Computed values

crystal & system & functional & remark & result \\
\hline
surface dissociation of OH* to H* + O* on Mo(110) precovered by oxygen (10.7 atoms nm⁻²) & 1.12 nm² cell & harmonic transition-state theory on RPBE//rev-vdW-DF2 & the layer has a lower arrangement that the search missed & lg(k_fwd/s⁻¹) at 200 °C 2.4; lg(k_fwd/s⁻¹) at 300 °C 4.3; lg(k_fwd/s⁻¹) at 400 °C 5.6 \\
the reaction CH3NC(CH3)NCH2* → CH3NC(CH3)NCH* + H* on Rh(111) & - & harmonic transition-state theory on r²SCAN+rVV10//rev-vdW-DF2 & the same calculation in rev-vdW-DF2 missed its lab check on barriers; the slab's lower magnetic state isn't used & lg(k_fwd/s⁻¹) at 200 °C 7.9; lg(k_fwd/s⁻¹) at 300 °C 8.8; lg(k_fwd/s⁻¹) at 400 °C 9.5; log10 of the reverse rate constant in s⁻¹ at 300 °C, per site at unit coverages 6.8; base-10 logarithm of the reactive sticking coefficient at 300 °C 0.0 \\
reaction Si2* → 2 Si* on Si-terminated NbSi2(10-12) & - & harmonic transition-state theory on rev-vdW-DF2 & this method missed its lab check on barriers; the saddle has no imaginary mode on a rigid slab & lg(k_fwd/s⁻¹) at 200 °C 7.0; lg(k_fwd/s⁻¹) at 300 °C 8.0; lg(k_fwd/s⁻¹) at 400 °C 8.7; log10 of the reverse rate constant in s⁻¹ at 300 °C, per site at unit coverages 11.5 \\
decomposition of surface-bound CHOH to CH* and OH* on Ru/Si-terminated CsCl-type RuSi (110) & - & harmonic transition-state theory on RPBE//rev-vdW-DF2 & - & lg(k_fwd/s⁻¹) at 200 °C 2.9; lg(k_fwd/s⁻¹) at 300 °C 4.5; lg(k_fwd/s⁻¹) at 400 °C 5.7; log10 of the reverse rate constant in s⁻¹ at 300 °C, per site at unit coverages 1.0 \\
MoOCl3* → MoCl3* + O* on the Mo/Si-terminated (110) surface of tetragonal MoSi2 & - & harmonic transition-state theory on r²SCAN+rVV10//rev-vdW-DF2 & the same calculation in rev-vdW-DF2 missed its lab check on barriers; no saddle, as the path falls straight to the products & lg(k_fwd/s⁻¹) at 200 °C 8.8; lg(k_fwd/s⁻¹) at 300 °C 9.4; lg(k_fwd/s⁻¹) at 400 °C 9.9; log10 of the reverse rate constant in s⁻¹ at 300 °C, per site at unit coverages 8.7; base-10 logarithm of the reactive sticking coefficient at 300 °C 0.0 \\
the reaction CH3CCH* → CH2CCH* + H* on Cu(111) & - & harmonic transition-state theory on rev-vdW-DF2 & this method missed its lab check on barriers & lg(k_fwd/s⁻¹) at 200 °C -0.6; lg(k_fwd/s⁻¹) at 300 °C 1.7; lg(k_fwd/s⁻¹) at 400 °C 3.4; log10 of the reverse rate constant in s⁻¹ at 300 °C, per site at unit coverages 7.1; base-10 logarithm of the reactive sticking coefficient at 300 °C -3.5 \\
dissociation of adsorbed CH3C(CH)O into CH3C(C)O* and H* on Al-terminated RuAl(100) & - & harmonic transition-state theory on rev-vdW-DF2 & this method missed its lab check on barriers; a much lower path may exist & lg(k_fwd/s⁻¹) at 200 °C -2.1; lg(k_fwd/s⁻¹) at 300 °C 0.4; lg(k_fwd/s⁻¹) at 400 °C 2.2; log10 of the reverse rate constant in s⁻¹ at 300 °C, per site at unit coverages 2.3 \\
RuO2(a) → RuO(a) + O(a) on the Ru(10-11) facet & - & harmonic transition-state theory on r²SCAN+rVV10//rev-vdW-DF2 & the same calculation in rev-vdW-DF2 missed its lab check on barriers & lg(k_fwd/s⁻¹) at 200 °C 4.9; lg(k_fwd/s⁻¹) at 300 °C 6.4; lg(k_fwd/s⁻¹) at 400 °C 7.5; log10 of the reverse rate constant in s⁻¹ at 300 °C, per site at unit coverages 5.3; base-10 logarithm of the reactive sticking coefficient at 300 °C 0.0 \\